When V3S4Se2 (P-3m1) is calculated with rVV10, the lowest zone-centre optic mode frequency (negative when imaginary) is 24.31 cm-1.